DFT results

r2SCAN+U+rVV10 run on VF4 (No. 14) finished: E_form = -2.98 eV atom⁻¹ [measured: formation enthalpy -335.4 kcal/mol (298 K)]
r2SCAN+D4 run on Bi17Se4 (No. 166) finished: calculated band gap = 0.00 eV